With r²SCAN, we obtain for Ti3Ru5P4 (space group Pm) a volume of 13 Å³ per atom. Calculations on NaYbMnS3 (space group P21/m) with r²SCAN yield a volume of 21 Å³ per atom.